Calculated properties

BaAuNiSn2, (100) thin film, about 9 Å thick (on the ordered crystal's own axes), with In for the outermost Sn by DFT-PBEsol → calculated VBM–CBM gap 0.00 eV
Rh2CuAl [Fm-3m], (110) surface, 10.4 Å film by DFT-PBEsol → work function φ 4.98 eV
RhPtNiAl3 [P4mm], (110) surface, 8.3 Å film by DFT-PBEsol → surface energy per unit area 1.66 J/m²
Cs2MnBr6 [Fm-3m], (111) surface, 12.2 Å film by EV93 → calculated VBM–CBM gap 0.94 eV
stannite Cu2HgSiTe4, Re_Hg center, 1 in 5 by DFT-PBEsol (remark: doubtful: the moment doesn't fit the electron count, so bands are partly filled on this k-mesh) → calculated energy gap between occupied and unoccupied states 0.000 eV
3R-tantalum diselenide, In_Ta center, 14.3% In by r2SCAN+D3(BJ) → density of electronic states g(E) within roughly 0.4 eV on either side of the Fermi level 0.485 states/eV per atom
Cd3Zn4S4Se3 [R3m], Va_Cd× center (site 3 of 3), 42-atom cell by DFT-PBEsol (remark: doubtful: the moment doesn't fit the electron count, so bands are partly filled on this k-mesh) → total spin moment per cell 0.644 μB, max. atomic spin moment m_s 0.089 μB
CoNi2Zn [R-3m], (10-10) surface, 3.6 Å film by DFT-r2SCAN → total magnetic moment per atom 0.79 μ_B/atom